Simulation summary

crystal; case; theory; remark; ΔE_B(O 1s, initial state) with respect to the pristine-film O average [eV]; ΔE_B(O 1s, initial state) with respect to the same site in the defect-free cell [eV]
a-InGaZnO4 at a low density of 5.24 g/cm³; "O atom (bonded to 1 In and 2 Zn; 3.02 Å from the defect) at an O vacancy holding two H (charge +2; as one H on metal and a hydroxyl; the missing O was bonded to 2 Ga and 1 Zn; nearest metals Ga at 1.8 Å, Zn at 2.0 Å, Ga at 2.7 Å, Zn at 3.1 Å and Zn at 3.6 Å)"; r2SCAN; "not checked against measurements; a learned potential made the glass; without the cell's charged background, about 0.2 eV higher per unit of positive charge; with the core hole its sign may differ"; 0.16; 0.19